First-principles data

PBEsol (partly with r2SCAN force constants) + T-matrix and Boltzmann transport predicts that a K_Si center in 3C-silicon carbide (space group F-43m, cubic) (defect density 1e20 cm-3, +1 charge state, 2 unpaired spins, electron-phonon scattering not included) (remark: the same calculation in r2SCAN missed its lab check on dopants that give free carriers; leaves out scattering by the defect's spin or reorientation) has a mean phonon-defect scattering rate τ⁻¹ at 2 THz from the mass perturbation V_M alone of 0.012 ns⁻¹, a mean phonon-defect scattering rate τ⁻¹ at 3 THz from the mass perturbation V_M alone of 0.070 ns⁻¹, a mean phonon-defect scattering rate τ⁻¹ at 4 THz from the mass perturbation V_M alone of 0.27 ns⁻¹, a mean phonon-defect scattering rate τ⁻¹ at 6 THz from the mass perturbation V_M alone of 2.4 ns⁻¹, a mean phonon-defect scattering rate τ⁻¹ at 8 THz from the mass perturbation V_M alone of 16 ns⁻¹ and a mean phonon-defect scattering rate τ⁻¹ at 12 THz from the mass perturbation V_M alone of 15 ns⁻¹.

PBEsol (partly with r2SCAN force constants) + T-matrix and Boltzmann transport predicts that S on C's site in C (space group Fd-3m) (charge +1, 1 unpaired electron, no free-carrier scattering, 1e20 defects/cm³) (remark: the same calculation in r2SCAN missed its lab check on dopants that give free carriers; leaves out scattering by the defect's spin or reorientation; from a small supercell, whose images affect the defect strongly; the force constants are rough) has a mean phonon-defect scattering rate τ⁻¹ at 4 THz from the mass perturbation V_M alone of 0.14 ns⁻¹, a mean phonon-defect scattering rate τ⁻¹ at 6 THz from the mass perturbation V_M alone of 0.85 ns⁻¹, a mean phonon-defect scattering rate τ⁻¹ at 8 THz from the mass perturbation V_M alone of 3.6 ns⁻¹, a mean phonon-defect scattering rate τ⁻¹ at 12 THz from the mass perturbation V_M alone of 54 ns⁻¹, a mean phonon-defect scattering rate τ⁻¹ at 16 THz from the mass perturbation V_M alone of 120 ns⁻¹ and a mean phonon-defect scattering rate τ⁻¹ at 24 THz from the mass perturbation V_M alone of 63 ns⁻¹.